{"compound": "m-ZrO₂ (001) slab in vacuum (P21/c, 6 cation layers)", "system": "2×1 cell with bare faces: 1 Ca substituted for Zr, 1 V_O, 54 Å² cell, dopant layer = 2nd cation layer from the surface", "method": "r2SCAN on r2SCAN+rVV10 geometries", "remark": "the same calculation in r2SCAN+rVV10 missed its lab check; includes a move of the O vacancy to the surface; the doped film is only metastable with the dopants in the middle", "E_seg of Ca from mid-film, negative = favorable [eV per Ca]": -0.762}
{"compound": "a free-standing (001) film of 6 cation layers cut from monoclinic (P21/c) Hf0.5Zr0.5O2", "system": "Hf and Zr in alternate planes, 2×1 cell, bare, doped with 1 Ca for Hf and 1 O vacancy per 53 Å² cell, dopants in the second cation layer at the face with the lower vacuum level before doping", "method": "one-shot HSE06 on r2SCAN+rVV10 orbitals and geometries", "remark": "the same calculation in r2SCAN+rVV10 missed its lab check", "E_seg of Ca from mid-film, negative = favorable [eV per Ca]": -0.663}